Computed values

Q: What does PET-OMat-S (machine-learned potential) give for LaPt2GeSi (Pmm2) ((100) in-plane biaxial strain of +3%)?
A: The volume is 19.6 Å³ per atom.

Q: What does GGA-PBE give for Zn4SSeTe2 (Pm) (pressure: 0.5 GPa)?
A: The mean electron effective mass is 0.10 electron masses.

Task: estimate the B3LYP result for tungsten triselenide (P-1) (remark: doubtful: the run may have ended in a false, metastable or unconverged electronic or spin state).
Answer: computed band gap 0.00 eV

Q: What does GGA-PBEsol give for Al6N5Sb (Cm)?
A: The formation energy is -1.00 eV per atom.